First-principles data

hexagonal vanadium(IV) sulfide (VS2) [P6_3/mmc] by HSE06+D3 → magnetization M 0.00 μB/atom
cubic ReTeSe [F-43m], (3 1 1) surface plane by r2SCAN+rVV10 (remark: may be polar) → E_surf 0.96 J/m^2
AgZn2InSe4 [Pmn21] by r²SCAN → ΔEf -0.68 eV per atom
Mg3Sn [Pm-3m] by r²SCAN → intermediate-to-maximum principal plasma frequency ratio 1, flat-surface absorptance averaged over the solar spectrum 29 %, daylight transmittance at a film thickness of 10 nm 9 %, localised surface plasmon Q factor (−ε1/ε2) for 800 nm light 0.51, optical reflectance for 800 nm light 67 %, reflectivity difference ΔR between polarisations at λ = 800 nm 0 points
trigonal barium lutetium hafnium oxide (Ba4Lu4HfO12) [P-3] by r²SCAN → average volume per atom 15.8 Å³/atom
rhombohedral Ti3MnMgCaO8 [R3m] by r²SCAN → ΔEf -3.00 eV per atom
Sr17LaCoTi6Ge2O36 [I4mm] by r²SCAN → density 5.32 g cm⁻³, decomposition energy (negative if stable) 22 meV/atom, E_coh per atom 5.93 eV per atom
orthorhombic antiperovskite Sr3SiO by r²SCAN → ΔEf -1.49 eV per atom
rhombohedral barium cerium phosphide (BaCeP2) [R-3m], wavelength: 850, thickness: 1500, diameter: 20, bias: 2, gap: HSE06, bands: hse06 by AMSET (on HSE06's bands) → photodiode electron mobility μn 46.5 cm2/V·s, μh (photodiode) 44.0 cm2/V·s
rhombohedral calcium platinum oxide (Ca2Pt3O8) [R-3m], temperature: 300 by Boltzmann equation in PET-MAD, on a structure that the potential relaxed and DFT didn't → direction-averaged lattice thermal conductivity at 300 K from the phonon BTE with a machine-learning interatomic potential 22.00 W/m·K, maximum directional lattice thermal conductivity κ_lat at T = 300 K (BTE with MLIP force constants) 26.53 W/m·K, MLIP-BTE phonon thermal conductivity at 300 K, minimised over all directions 12.95 W/m·K, κL,max/κL,min at 300 K (MLIP, BTE) 2.05, isotropic average of κl at 300 K in the absence of isotopic disorder (MLFF-based Boltzmann transport calculation) 22.22 W/m·K, average phonon linewidth-to-frequency ratio at 300 K from the Boltzmann transport equation with a machine-learned interatomic potential 0.78 %
triclinic hafnium vanadium oxide (Hf3V4O16) [P-1], temperature: 300 by r2SCAN+U → lattice thermal conductivity along the most conductive direction at 300 K (BTE, r2SCAN+U) 2.66 W/m·K, average lattice thermal conductivity of the isotopically pure crystal at 300 K (BTE, r2SCAN+U) 2.46 W/m·K, r2SCAN+U BTE 4ph share of heat-carrying phonon scattering at T = 300 K 4.2 %, thermal-conductivity-weighted median phonon mean free path Λ50 at 300 K (Boltzmann transport, r2SCAN with Hubbard U) 20.7 nm, κL along a at 300 K (BTE, r2SCAN+U) 2.51 W/m·K, lattice thermal conductivity along the b axis at 300 K (BTE, r2SCAN+U) 2.28 W/m·K
tetragonal CsAsO3 [P-42_1c] by r²SCAN → theoretical electronic band gap 4.30 eV
Fe8Co3Cu [P4/mmm] by r²SCAN → magnetization M 2.25 μB/atom
orthorhombic bismuth tin sulfide (Bi2SnS4) [Pnma] by r²SCAN → bulk modulus K 32 GPa
Sn3GeO6 [R3] by r²SCAN → theoretical electronic band gap 2.91 eV
orthorhombic RhSiSe [Pbca] by r2SCAN+rVV10 → ΔEf -0.67 eV per atom
cubic yttrium gallium chromium oxide (Y3Ga3Cr2O12) [Ia-3d], temperature: 600, mass of: Ga, mass: 27.0 by Boltzmann equation in r2SCAN+U, with Ga's mass set to 27 → mean relative phonon linewidth at 600 K (BTE, r2SCAN+U, one element's mass changed) 2.68 %, proportion of heat-carrying phonon scattering caused by 4-phonon interactions at 600 K (Peierls-Boltzmann equation, r2SCAN with a Hubbard U correction, one element assigned a different mass) 5.0 %
rhombohedral lanthanum yttrium germanide (LaY3Ge3) [R3c] by HSEsol → density 5.86 g cm⁻³, decomposition energy (negative if stable) 24 meV/atom
cubic V-Co-Ga compound V6CoGa [F4_132] by r²SCAN → bulk modulus K 180 GPa
orthorhombic cerium(III) vanadium(III) oxide (CeVO3) [Pnma] by r2SCAN+U → density 6.60 g cm⁻³, decomposition energy (negative if stable) -92 meV/atom; vs experimental value: density = 6.69 g/cm³ (perovskite, from unit-cell volume)
rhombohedral Y3CaTe3I2 [R3m] by r2SCAN+rVV10 → ΔEf -1.63 eV per atom
rhombohedral indium tribromide (InBr3) [R-3m], temperature: 300 by Boltzmann equation in PET-MAD, on a structure that the potential relaxed and DFT didn't → direction-averaged lattice thermal conductivity at 300 K from the phonon BTE with a machine-learning interatomic potential 0.65 W/m·K, maximum directional lattice thermal conductivity κ_lat at T = 300 K (BTE with MLIP force constants) 0.78 W/m·K, MLIP-BTE phonon thermal conductivity at 300 K, minimised over all directions 0.40 W/m·K, κL,max/κL,min at 300 K (MLIP, BTE) 1.98, isotropic average of κl at 300 K in the absence of isotopic disorder (MLFF-based Boltzmann transport calculation) 0.65 W/m·K, average phonon linewidth-to-frequency ratio at 300 K from the Boltzmann transport equation with a machine-learned interatomic potential 3.83 %
trigonal CdGeTeO6 [P312] by HSE06 → theoretical smallest direct band-gap energy Eg,dir 4.35 eV, density 6.29 g cm⁻³, decomposition energy (negative if stable) -46 meV/atom
monoclinic calcium bismuth oxide (CaBi2O4) [C2/c] by r2SCANh → ε_inf 4.27, lowest zone-centre optical mode frequency 32 cm^-1, maximum zone-center phonon frequency with LO-TO splitting 678 cm^-1